Computed values

## cubic perovskite barium germanate
r2SCAN results
interband imaginary permittivity ε″ at 3 eV: 0.91
interband imaginary permittivity ε″ at 5 eV: 0.90

## BaScV2O8 (P-3m1)
r2SCAN results
real part of the dielectric constant at a wavelength of 633 nm: 3.4
imaginary relative permittivity (2nk) at 633 nm: 0.14